{"compound": "reduced-density amorphous InGaZnO4 (ρ = 5.24 g cm⁻³)", "system": "Zn atom (bonded to 4 O; 2.58 Å from the defect) at interstitial H (charge -1; as a hydroxyl; nearest metals In at 2.4 Å, In at 2.5 Å, Zn at 2.6 Å, Zn at 2.8 Å and Ga at 3.1 Å)", "method": "LAK on r²SCAN geometries", "remark": "such values missed their lab check; a learned potential made the glass; metals trap two of the electrons, and in HSE06 such forms are almost never as stable as charge +1; includes a lasting rearrangement of the glass; the sign means little, as η is near 1", "quadrupole coupling C_Q of ⁶⁷Zn [MHz]": -28.1}